Computed values

formula	system	theory	remark	result
CH_ads → C_ads + H_ads on Mo(110) (O precoverage = 10.7 nm⁻²)	1.12 nm² cell	harmonic transition-state theory on rev-vdW-DF2	this method missed its lab check on clean surfaces' barriers; the layer rearranges into a lower form than its reference; the layer has a lower arrangement that the search missed; the layer rearranges into a higher form than its reference, and a lower one may exist	log10(k_rev/s⁻¹) at 300 °C, per site at unit coverages 3.9
reaction Co(iPr-dad)2* → Co(CH3CH(CH3)NCHCNCH(CH3)CH3)(iPr-dad)* + H* on Co/Si-terminated CoSi(100)	iPr-dad: 1,4-diisopropyl-1,4-diazabutadiene	harmonic transition-state theory on rev-vdW-DF2	this method missed its lab check on barriers	log10(k_rev/s⁻¹) at 300 °C, per site at unit coverages -10.3; base-10 logarithm of the reactive sticking coefficient at 300 °C 0.0
SiH2N(C(CH3)(NCH3))(CH3)* → SiHN(C(CH3)(NCH3))(CH3)* + H* on the Ni/Si-terminated NiSi(111) surface	-	harmonic transition-state theory on rev-vdW-DF2	this method missed its lab check on barriers; the surface itself rearranges; the barrier may be too low, as DFT didn't follow the whole path	log10(k_rev/s⁻¹) at 300 °C, per site at unit coverages 5.2
reaction Mo(Cp)* → Mo* + (Cp)* on Si-terminated tetragonal MoSi2(112)	-	harmonic transition-state theory on rev-vdW-DF2	this method missed its lab check on barriers; the surface itself rearranges; a much lower path may exist	log10(k_rev/s⁻¹) at 300 °C, per site at unit coverages 8.8
reaction Ru(C6H6)(chd)* → Ru(cyclo[CH2CHCHCHCHCH])(C6H6)* + H* on Al-terminated RuAl(100)	chd: 1,3-cyclohexadiene	harmonic transition-state theory on RPBE//rev-vdW-DF2	the barrier may be too low, as DFT didn't follow the whole path	log10(k_rev/s⁻¹) at 300 °C, per site at unit coverages -2.5; base-10 logarithm of the reactive sticking coefficient at 300 °C -16.4
the reaction AlH(CH3)F* → Al(CH3)F* + H* on Al/Ir-terminated IrAl(110)	-	harmonic transition-state theory on optB88-vdW//rev-vdW-DF2	the same calculation in rev-vdW-DF2 missed its lab check on barriers; no saddle was found on the path	log10(k_rev/s⁻¹) at 300 °C, per site at unit coverages 11.5; base-10 logarithm of the reactive sticking coefficient at 300 °C 0.0
the reaction SiHCl2* → SiCl2* + H* on Sc/Si-terminated ScSi(010) (axes c < a < b)	-	harmonic transition-state theory on r2SCAN+rVV10//rev-vdW-DF2	the same calculation in rev-vdW-DF2 missed its lab check on barriers; the path may rise further; only an estimate, as no saddle converged; a reactant or product has no intact minimum; further bonds break past the saddle	log10(k_rev/s⁻¹) at 300 °C, per site at unit coverages 7.5
reaction Ru(cymene)(tmm)* → Ru(cyclo[C(CH(CH3)2)CHCHC(CH2)CHCH])(tmm)* + H* on Ru(0001)	cymene: p-cymene, tmm: trimethylenemethane	harmonic transition-state theory on RPBE//rev-vdW-DF2	-	log10(k_rev/s⁻¹) at 300 °C, per site at unit coverages -10.6; base-10 logarithm of the reactive sticking coefficient at 300 °C -16.5
formation of Hhfac* and HCOO* from hfac* and HCOOH* on Rh(111)	Hhfac: hexafluoroacetylacetone (enol), hfac: hexafluoroacetylacetonate	harmonic transition-state theory on r2SCAN+rVV10//rev-vdW-DF2	the same calculation in rev-vdW-DF2 missed its lab check on barriers; the slab's lower magnetic state isn't used	log10(k_rev/s⁻¹) at 300 °C, per site at unit coverages 8.7
dissociation step Al(CH3CH(CH2)CH3)3I(ad) → Al(CH3CH(CH2)CH3)3(ad) + I(ad) on the Al/Sc-terminated Al3Sc(111) slab	-	harmonic transition-state theory on rev-vdW-DF2	this method missed its lab check on barriers	log10(k_rev/s⁻¹) at 300 °C, per site at unit coverages 7.3
the reaction SiI(CH3)3* → SiI(CH3)2* + CH3* on Cu(111)	-	harmonic transition-state theory on rev-vdW-DF2	this method missed its lab check on barriers; an adsorbate has partly split; only an estimate, as no saddle converged	log10(k_rev/s⁻¹) at 300 °C, per site at unit coverages 4.4
cleavage reaction CCCC(a) → 2 C2(a) at the Ru/Si-terminated RuSi(110) surface (structure type CsCl)	-	harmonic transition-state theory on r2SCAN+rVV10//rev-vdW-DF2	the same calculation in rev-vdW-DF2 missed its lab check on barriers	log10(k_rev/s⁻¹) at 300 °C, per site at unit coverages 4.4